Computed values

## CsCl-type ScRu, crystal structure from r2SCAN
PBEsol results
areal ballistic conductance for transport normal to the (001) plane: 1.10 ×10¹⁵ S/m²
areal ballistic conductance for transport normal to the (110) plane: 1.23 ×10¹⁵ S/m²
areal ballistic conductance for transport normal to the (111) plane: 1.27 ×10¹⁵ S/m²

## LuAg4 (I4/m), crystal structure from r2SCAN
r2SCAN results
areal ballistic conductance for transport normal to the (001) plane: 0.470 ×10¹⁵ S/m²
areal ballistic conductance for transport normal to the (100) plane: 0.442 ×10¹⁵ S/m²
areal ballistic conductance for transport normal to the (110) plane: 0.462 ×10¹⁵ S/m²
areal ballistic conductance for transport normal to the (101) plane: 0.494 ×10¹⁵ S/m²
areal ballistic conductance for transport normal to the (111) plane: 0.504 ×10¹⁵ S/m²

## Zr3Rh5 (Cmcm), structure optimized with r2SCAN, axes chosen so that a > c > b
r2SCAN results
areal ballistic conductance for transport normal to the (111) plane: 0.299 ×10¹⁵ S/m²

## alpha-tungsten
HSE06 results
remark: not checked against measurements
areal ballistic conductance for transport normal to the (001) plane: 0.796 ×10¹⁵ S/m²
areal ballistic conductance for transport normal to the (110) plane: 0.713 ×10¹⁵ S/m²
areal ballistic conductance for transport normal to the (111) plane: 0.751 ×10¹⁵ S/m²
mean ballistic G/A, averaged over all planes: 0.753 ×10¹⁵ S/m²

## SrPdAs (P63/mmc), r2SCAN structure
r2SCAN results
areal ballistic conductance for transport normal to the (0001) plane: 0.128 ×10¹⁵ S/m²
areal ballistic conductance for transport normal to the (10-10) plane: 0.543 ×10¹⁵ S/m²
areal ballistic conductance for transport normal to the (11-20) plane: 0.561 ×10¹⁵ S/m²
areal ballistic conductance for transport normal to the (10-11) plane: 0.508 ×10¹⁵ S/m²

## ScCu2Si2 (I4/mmm)
PBEsol results
remark: not checked against measurements
areal ballistic conductance for transport normal to the (001) plane: 0.409 ×10¹⁵ S/m²
areal ballistic conductance for transport normal to the (100) plane: 0.425 ×10¹⁵ S/m²
areal ballistic conductance for transport normal to the (110) plane: 0.410 ×10¹⁵ S/m²
areal ballistic conductance for transport normal to the (101) plane: 0.428 ×10¹⁵ S/m²
areal ballistic conductance for transport normal to the (111) plane: 0.409 ×10¹⁵ S/m²
mean ballistic G/A, averaged over all planes: 0.422 ×10¹⁵ S/m²

## SrMgPt (Pnma), r2SCAN-optimized geometry with lattice parameters b < a < c
LAK results
areal ballistic conductance for transport normal to the (111) plane: 0.352 ×10¹⁵ S/m²

## CaPdAl (Pbcm), at the r2SCAN equilibrium geometry, lattice constants ordered c < a < b
r2SCAN results
areal ballistic conductance for transport normal to the (111) plane: 0.343 ×10¹⁵ S/m²

## TiOsSi (Ima2), at the r2SCAN equilibrium geometry, lattice constants ordered c < a < b
PBEsol results
areal ballistic conductance for transport normal to the (001) plane: 0.146 ×10¹⁵ S/m²
areal ballistic conductance for transport normal to the (100) plane: 0.289 ×10¹⁵ S/m²
areal ballistic conductance for transport normal to the (010) plane: 0.135 ×10¹⁵ S/m²
areal ballistic conductance for transport normal to the (110) plane: 0.268 ×10¹⁵ S/m²
areal ballistic conductance for transport normal to the (101) plane: 0.230 ×10¹⁵ S/m²
areal ballistic conductance for transport normal to the (011) plane: 0.153 ×10¹⁵ S/m²

## La2Ni2I (P-6m2), crystal structure from r2SCAN
PBEsol results
remark: without dispersion, so weakly bound layers or chains may lie too far apart
areal ballistic conductance for transport normal to the (0001) plane: 0.173 ×10¹⁵ S/m²
areal ballistic conductance for transport normal to the (10-10) plane: 0.386 ×10¹⁵ S/m²
areal ballistic conductance for transport normal to the (11-20) plane: 0.380 ×10¹⁵ S/m²
areal ballistic conductance for transport normal to the (10-11) plane: 0.373 ×10¹⁵ S/m²

## SrSn3 (R-3m), crystal structure from r2SCAN
HSE06 results
areal ballistic conductance for transport normal to the (0001) plane: 0.278 ×10¹⁵ S/m²
areal ballistic conductance for transport normal to the (10-10) plane: 0.257 ×10¹⁵ S/m²
areal ballistic conductance for transport normal to the (11-20) plane: 0.262 ×10¹⁵ S/m²
areal ballistic conductance for transport normal to the (10-11) plane: 0.258 ×10¹⁵ S/m²

## CrGa4 (Im-3m), crystal structure from r2SCAN
LAK results
areal ballistic conductance for transport normal to the (001) plane: 0.0635 ×10¹⁵ S/m²
areal ballistic conductance for transport normal to the (110) plane: 0.0636 ×10¹⁵ S/m²
areal ballistic conductance for transport normal to the (111) plane: 0.0654 ×10¹⁵ S/m²

## cubic YSn3
HSE06 results
remark: not checked against measurements
areal ballistic conductance for transport normal to the (001) plane: 0.840 ×10¹⁵ S/m²
areal ballistic conductance for transport normal to the (110) plane: 0.810 ×10¹⁵ S/m²
areal ballistic conductance for transport normal to the (111) plane: 0.804 ×10¹⁵ S/m²
mean ballistic G/A, averaged over all planes: 0.822 ×10¹⁵ S/m²

## Na2Tl (C222_1), r2SCAN-relaxed structure, a < c < b
HSE06 results
remark: its Fermi surface is small, so slight doping could change this greatly
areal ballistic conductance for transport normal to the (111) plane: 0.0441 ×10¹⁵ S/m²

## CaPtGa (Pnma), r2SCAN-optimized geometry with lattice parameters b < a < c
PBEsol results
areal ballistic conductance for transport normal to the (001) plane: 0.398 ×10¹⁵ S/m²
areal ballistic conductance for transport normal to the (100) plane: 0.501 ×10¹⁵ S/m²
areal ballistic conductance for transport normal to the (010) plane: 0.632 ×10¹⁵ S/m²
areal ballistic conductance for transport normal to the (110) plane: 0.631 ×10¹⁵ S/m²
areal ballistic conductance for transport normal to the (101) plane: 0.471 ×10¹⁵ S/m²
areal ballistic conductance for transport normal to the (011) plane: 0.580 ×10¹⁵ S/m²

## vasilite (Pd16S7), crystal structure from r2SCAN
PBEsol results
areal ballistic conductance for transport normal to the (001) plane: 0.286 ×10¹⁵ S/m²
areal ballistic conductance for transport normal to the (110) plane: 0.285 ×10¹⁵ S/m²
areal ballistic conductance for transport normal to the (111) plane: 0.279 ×10¹⁵ S/m²